Simulation summary

| compound | system | theory | remark | effective long-range hopping barrier with the deepest site as energy zero, charge +1 [eV] |
|---|---|---|---|---|
| interstitial H in amorphous In-Sn oxide (In:Sn = 5:1) | 155-atom sample no. 6 | DD-PBE0 | a learned potential made the glass; the activation energy is too high, to judge by measurements on In-Ga-Zn oxides | 1.28 |
| H_i in a-In-Si-O (In:Si = 14:1) | 152-atom sample no. 1 | HISS | a learned potential made the glass; the activation energy is too high, to judge by measurements on In-Ga-Zn oxides | 1.38 |
| interstitial H in amorphous In2O3 (in cells of 150 atoms) | mean over samples | r2SCAN | a learned potential made the glass; the activation energy is too high, to judge by measurements on In-Ga-Zn oxides | 1.33 |
| interstitial H in amorphous In-Ga-Zn-O with an In:Ga:Zn atomic ratio of 3:1:1 | 168-atom sample no. 8 | HISS | a learned potential made the glass; the activation energy is too high, to judge by measurements | 1.43 |
| H_i in a-In-Zn-O (In:Zn = 1:2) | 156-atom sample no. 7 | HSE06 (relaxed in HSE06) | a learned potential made the glass; the activation energy is too high, to judge by measurements; corrected for the glass's own relaxation | 1.00 |
| a-SnO2 with interstitial H | 156-atom sample no. 6 | HISS | a learned potential made the glass; the activation energy is too high, to judge by measurements on In-Ga-Zn oxides | 1.58 |
| interstitial H in amorphous In-Ga-Zn oxide (In:Ga:Zn = 1:2:1) | 171-atom sample no. 6 | HSE06 | a learned potential made the glass; the activation energy is too high, to judge by measurements | 0.94 |